[r2SCAN meta-GGA] TaMoSeTe3, sheet, +0.5% uniaxial strain in its plane, at right angles to a shortest lattice vector (remark: doubtful): work function = 5.06 eV